DFT results

At the r2SCAN+rVV10 level, lanthanum- and scandium-doped Pca2_1 HfO₂ with the two dopants on 3.12% and 3.12% of the cation sites respectively and 1.56% of the O sites vacant for charge compensation (fully relaxed, single Hf₃₀LaScO₆₃ SQS) shows an effective coordination number around O of 3.4 and a mean bond length at O sites of 2.131 Å. At the r2SCAN+rVV10 level, Hf₀.₅Zr₀.₅O₂, tetragonal, S.G. P42/nmc, 6.25% of cation sites occupied by Ce (Hf₁₅Zr₁₅Ce₂O₆₄ SQS supercell, one configuration, matched to the polar phase's (001) plane at -2% biaxial strain, own lowest-energy orientation) shows an effective coordination number around O of 3.4 and a mean bond length at O sites of 2.152 Å. At the r2SCAN+rVV10 level, Hf₀.₅Zr₀.₅O₂:Sc (Pca2₁, 6.25% cation-site substitution, 1.56% of O sites vacant for charge balance) ((111) film, +3% biaxial strain, one Hf₁₅Zr₁₅Sc₂O₆₃ SQS) shows an effective coordination number around O of 3.3 and a mean bond length at O sites of 2.145 Å. At the r2SCAN+rVV10 level, Sr-doped tetragonal (P42/nmc) Hf₀.₇₅Zr₀.₂₅O₂ with Sr on 3.12% of cation sites and compensating vacancies on 1.56% of O sites (fully relaxed, single Hf₂₃Zr₈SrO₆₃ SQS) (remark: the tetragonal cell is distorted, and is tetragonal only on average) shows an effective coordination number around O of 3.4 and a mean bond length at O sites of 2.143 Å. According to r2SCAN+rVV10, polar orthorhombic (Pca21) ZrO2 with Mg on 3.12% of the cation sites and Ta on 6.25% of the cation sites (stress-free, one quasi-random Zr29Ta2MgO64 cell) has an effective coordination number around O of 3.4 and a mean bond length at O sites of 2.135 Å. According to r2SCAN+rVV10, tetragonal P42/nmc HfO₂ with Lu and Nb substituting 6.25% and 6.25% of the cations, respectively (fully relaxed, single Hf₂₈Lu₂Nb₂O₆₄ SQS) (remark: the tetragonal cell is distorted, and is tetragonal only on average) has an effective coordination number around O of 3.2 and a mean bond length at O sites of 2.125 Å. According to r2SCAN+rVV10, orthorhombic antipolar Hf₀.₅Zr₀.₅O₂ (space group No. 61, Pbca) containing lanthanum on 6.25% of its cation sites and charge-balancing oxygen vacancies on 1.56% of its O sites (Hf₁₅Zr₁₅La₂O₆₃ SQS supercell, one configuration, matched to the polar phase's (111) plane at -1% biaxial strain, own lowest-energy orientation) has an effective coordination number around O of 3.4 and a mean bond length at O sites of 2.137 Å. According to r2SCAN+rVV10, Ta/N co-substituted polar orthorhombic Hf₀.₅Zr₀.₅O₂, Ta at 6.25% of the cation sublattice and N at 3.12% of the anion sublattice (fully relaxed, single Hf₁₅Zr₁₅Ta₂O₆₂N₂ SQS) has an effective coordination number around O of 3.4, a mean bond length at O sites of 2.134 Å, an effective coordination number around N of 3.6 and a mean bond length at N sites of 2.100 Å. At the r2SCAN+rVV10 level, monoclinic (P21/c) Hf0.5Zr0.5O2 with Lu on 6.25% of the cation sites and compensating vacancies on 1.56% of the O sites (clamped to the polar phase's (111) plane at +2% biaxial strain, in its own lowest orientation, one quasi-random Hf15Zr15Lu2O63 cell) shows an effective coordination number around O of 3.4 and a mean bond length at O sites of 2.131 Å. At the r2SCAN+rVV10 level, Hf₀.₅Zr₀.₅O₂:Ba (Pca2₁, 6.25% cation-site substitution, 3.12% of O sites vacant for charge balance) ((111) film, +2% biaxial strain, one Hf₁₅Zr₁₅Ba₂O₆₂ SQS) (remark: the polar phase is strongly distorted) shows an effective coordination number around O of 3.2 and a mean bond length at O sites of 2.139 Å. At the r2SCAN+rVV10 level, monoclinic (P21/c) HfO2 with In on 3.12% of the cation sites and Ta on 3.12% of the cation sites (stress-free, one quasi-random Hf30InTaO64 cell) shows an effective coordination number around O of 3.4 and a mean bond length at O sites of 2.125 Å. According to r2SCAN+rVV10, monoclinic P21/c Hf₀.₅Zr₀.₅O₂ with 12.5% cation-site Bi doping and 3.12% of O sites vacant for charge compensation (fully relaxed, single Hf₁₄Zr₁₄Bi₄O₆₂ SQS) has an effective coordination number around O of 3.3 and a mean bond length at O sites of 2.136 Å. At the r2SCAN+rVV10 level, Hf₀.₅Zr₀.₅O₂:Y (Pca2₁, 6.25% cation-site substitution, 1.56% of O sites vacant for charge balance) ((111) film, -1% biaxial strain, one Hf₁₅Zr₁₅Y₂O₆₃ SQS) shows an effective coordination number around O of 3.4 and a mean bond length at O sites of 2.134 Å. At the r2SCAN+rVV10 level, polar orthorhombic Hf₀.₅Zr₀.₅O₂ doped with 6.25% Sc (cation-site basis) with both compensating (1.56%) and uncompensated (3.12%) vacancies on the O sites (fully relaxed, single Hf₁₅Zr₁₅Sc₂O₆₁ SQS) shows an effective coordination number around O of 3.4 and a mean bond length at O sites of 2.132 Å. At the r2SCAN+rVV10 level, tetragonal (P42/nmc) ZrO2 with Ga on 12.5% of the cation sites and Ta on 12.5% of the cation sites (stress-free, one quasi-random Zr24Ga4Ta4O64 cell) shows an effective coordination number around O of 2.9 and a mean bond length at O sites of 2.084 Å. According to r2SCAN+rVV10, nonpolar orthorhombic Pbcn Hf₀.₅Zr₀.₅O₂ co-doped with 3.12% Ta on the cation sublattice and 1.56% N on the anion sublattice (fully relaxed, single Zr₁₆Hf₁₅TaO₆₃N SQS) has an effective coordination number around O of 2.9, a mean bond length at O sites of 2.087 Å, an effective coordination number around N of 2.5 and a mean bond length at N sites of 2.004 Å.